PBE+D3(BJ) predicts that a neutral O interstitial defect (O_i) in ordered MoS1.5Te0.5 (P3m1, No. 156) (24 atoms/cell) has a largest atomic shift in the host crystal of 0.448 Å.
PBE predicts that a neutral Cu interstitial defect (Cu_i) in PbMgSeTe (R3m, No. 160) (28 atoms/cell) has a largest atomic shift in the host crystal of 0.366 Å.